Calculated properties

surface reaction CH2C(C)NH2_ads → CHC(C)NH2_ads + H_ads on CoSi2(110), Co/Si termination by r²SCAN+rVV10//rev-vdW-DF2 (remark: the same calculation in rev-vdW-DF2 missed its lab check) => reaction barrier measured from the adsorbed reactant 0.54 eV
rock salt-type ZnO:Na,B (4.17% Na, 4.17% B, relative to all cations), stress-free, one quasi-random Zn44Na2B2O48 cell by r²SCAN+rVV10 => average volume per cation 19.45 Å^3